{"formula": "lithium bichromate (Li2Cr2O7)", "sg": "No. 12", "xc": "r²SCAN+rVV10", "calculated bandgap [eV]": 2.52}
{"formula": "AgCuWS4", "sg": "I222", "xc": "r2SCAN", "calculated bandgap [eV]": 1.56}